With r²SCAN, we obtain for cubic Ba₃WO₆ (Fm3̄m) a ΔEf of -2.8 eV per atom.

Calculations on trigonal BaAs₂O₆ (P3̄1m) with r²SCAN yield a ΔEf of -1.9 eV per atom.

With r²SCAN, we obtain for monoclinic Sc₃C (C2/m) a ΔEf of -0.4 eV per atom.

Calculations on monoclinic Cu₂Ni₃Se₈ (C2/m) with r²SCAN yield a ΔEf of -0.2 eV per atom.

With r²SCAN, we obtain for Ti2InN (P63/mmc) a ΔEf of -1.2 eV per atom.

With r²SCAN, we obtain for Ag2BeGeO4 (I-4) a ΔEf of -1.5 eV per atom.

Calculations on orthorhombic Y₃GaSe₂ (Immm) with r²SCAN yield a ΔEf of -1.7 eV per atom.

With r²SCAN, we obtain for π-GdBO₃ (C2/c) a ΔEf of -3.3 eV per atom.

Calculations on orthorhombic Y₃SbSe₂ (Immm) with r²SCAN yield a ΔEf of -1.8 eV per atom.

Calculations on cubic UIr₃ (Pm3̄m) with r²SCAN yield a ΔEf of -0.7 eV per atom.

Calculations on monoclinic Ag₂GeTeS₂ (Cc) with r²SCAN yield a ΔEf of -0.2 eV per atom.

With r²SCAN, we obtain for orthorhombic ThPtAg (Cmcm) a ΔEf of -0.8 eV per atom.

Calculations on monoclinic Ba₃O₂Br (P2₁/m) with r²SCAN yield a ΔEf of -2.5 eV per atom.

Calculations on tetragonal ordered MgTe₀.₂Se₀.₈ (I4̄m2) with r2SCAN+rVV10 yield a ΔEf of -1.4 eV per atom.

Experimentally, S (β (monoclinic), P21/c) has a formation enthalpy of 0.3 kJ/mol. Calculations on rhombohedral S (R3̄) with r2SCAN+rVV10 yield a ΔEf of 0.0 eV per atom.

With r2SCAN+U, we obtain for cubic Ba₂NiUO₆ (Fm3̄m) a ΔEf of -3.0 eV per atom.

With r2SCAN+rVV10, we obtain for tetragonal Pd₅Cd₂In (I4/mmm) a ΔEf of -0.5 eV per atom.

Calculations on orthorhombic Sc₃TaN₄ (Cmmm) with PBEsol yield a ΔEf of -1.9 eV per atom.

With PBEsol, we obtain for tetragonal ThCr₂Si₂C (P4/mmm) a ΔEf of -0.6 eV per atom.

With r2SCAN+rVV10, we obtain for Zn5Te4S (P3m1) a ΔEf of -0.6 eV per atom.

As measured, Ga2O3 (C2/m) has a formation enthalpy of -1080 kJ/mol (298 K). Calculations on α-Ga₂O₃ (R3̄c) with r2SCAN+U yield a ΔEf of -2.2 eV per atom.

With HSE06, we obtain for trigonal BiGaTeO₆ (P312) a ΔEf of -1.3 eV per atom.

Calculations on orthorhombic Dy₃CS₂ (Immm) with r²SCAN yield a ΔEf of -1.8 eV per atom.

Calculations on hexagonal Zr₃Be₂B₄ (P6̄2m) with r²SCAN yield a ΔEf of -0.8 eV per atom.

With r²SCAN, we obtain for monoclinic LaAc₄Pt₄ (C2/m) a ΔEf of -1.2 eV per atom.

With r²SCAN, we obtain for tetragonal LaRuSi (P4/nmm) a ΔEf of -0.8 eV per atom.

Calculations on Sr3MoO6 (R-3) with r²SCAN yield a ΔEf of -2.9 eV per atom.

Calculations on monoclinic Li₂V₄O₁₁ (C2) with r2SCAN+D4 yield a ΔEf of -2.5 eV per atom.

Calculations on tetragonal Ag₂ZnSnTe₄ (I4̄) with r2SCAN+rVV10 yield a ΔEf of -0.2 eV per atom.

Calculations on orthorhombic SrInBi (Pnma) with r²SCAN yield a ΔEf of -0.7 eV per atom.

Calculations on monoclinic CuCdAlTe₃ (Cc) with HSE06 yield a ΔEf of -0.5 eV per atom.

With r²SCAN, we obtain for ThCd3 (P63/mmc) a ΔEf of -0.2 eV per atom.